First-principles data

| formula | space group | theory | result |
|---|---|---|---|
| Cs<sub>2</sub>PoS<sub>2</sub> | Immm, #71 | r²SCAN | heat of formation -1.0 eV/atom |
| chalcopyrite CdSnP<sub>2</sub> | I-42d, #122 | r²SCAN with independent particles and r²SCAN's gap, where absorption reaches 1 per μm | absorption onset (α = 1 μm⁻¹) 0.94 eV |